Q: What does DD-r2SCAN give for the complex formed by a missing O atom and substitutional N on the O site (VO–NO) in indium gallium zinc oxide (InGaZnO4) (space group P2/m, No. 10) (in the cation-ordered cell, at one O site with 2 Ga and 2 Zn nearest neighbours (average bond 2.03 Å) and another O site with 3 In and 1 Zn nearest neighbours (average bond 2.12 Å), spin moment 0 μB for charge +3 and 1 μB for charge +2) (remark: one charge is never the lowest (negative U); a lower electronic state was found; the pair isn't bound at some charges; one vibration describes it poorly; from an extrapolated curve; such values missed their lab check)?
A: The Huang Rhys factor (charge +2, from the geometry of charge +3) is 150.

Task: estimate the HISS result for substitutional P on the O site (PO) in α-aluminum(III) oxide (space group R-3c, No. 167) (μ_tot(q = +3) = 0 μB, μ_tot(q = +2) = 1 μB, q = +2 in a metastable atomic configuration) (remark: it has rearranged away from the named sites; one charge is never the lowest (negative U); one vibration describes it poorly; such values missed their lab check).
Answer: Huang Rhys factor (charge +3, from the geometry of charge +2) 34, effective phonon energy (charge +3, along the +3/+2 configuration coordinate) 39 meV, Huang Rhys factor (charge +2, from the geometry of charge +3) 36, effective phonon energy (charge +2, along the +3/+2 configuration coordinate) 51 meV, emission width at 0 K (electron capture at charge +3) 0.56 eV and emission width at 0 K (hole capture at charge +2) 0.57 eV